According to evGW0 from r²SCAN, NNbS (Pmmn, #59) has an evGW0 direct band gap of 1.09 eV.
According to evGW0 from r²SCAN, Cl3RhTe6 (R-3c, #167) has an evGW0 direct band gap of 2.16 eV.
At the evGW0 from r²SCAN level, NaLiNb2O6 (R3) shows an evGW0 direct band gap of 5.44 eV.
At the evGW0 from r²SCAN level, rock-salt ZnO (Fm-3m) shows an evGW0 direct band gap of 4.49 eV. Measurements on ZnO (P63mc) find a band gap of 3.3 eV (298 K).